DFT results

Fm-3m InTe(110) on Cc Cu2SiSe3(010)
functional: r2SCAN+rVV10
remark: this method failed a lab check: work of separation
separation work: 0.515 J/m²

Cu₆Sn₅ (001)/YRh₂ (110) interface
functional: r2SCAN+rVV10
separation work: 3.08 J/m²
shortest film–substrate distance: 2.47 angstrom
V_CPD: 0.304 eV

CuInSe₂ (101)/InGaSb₂ (100) [zincblende (110)] interface
functional: r2SCAN+rVV10
separation work: 0.684 J/m²
shortest film–substrate distance: 2.67 angstrom
interfacial dipole: 0.583 eV

NiAl (110)/BaNb₄O₆ (001) interface
functional: r2SCAN+rVV10
separation work: 1.52 J/m²
shortest film–substrate distance: 2.15 angstrom
V_CPD: 1.72 eV

CaPtF₆ (112̄0)/CsF (100) interface
functional: r2SCAN+rVV10
separation work: 0.426 J/m²
shortest film–substrate distance: 2.09 angstrom
interfacial dipole: 1.19 eV

CoSn₂ (110)/Cu₃Au (111) interface
functional: r2SCAN+rVV10
separation work: 2.20 J/m²
shortest film–substrate distance: 2.63 angstrom
V_CPD: -0.329 eV

Nb₂₁S₈ (110)/Nb (110) interface
functional: r2SCAN+rVV10
separation work: 4.08 J/m²
shortest film–substrate distance: 2.51 angstrom
V_CPD: -1.08 eV

GdScO₃ (001)/AlAs (110) interface
functional: r2SCAN+rVV10
separation work: 2.00 J/m²
shortest film–substrate distance: 1.83 angstrom
interfacial dipole: -1.56 eV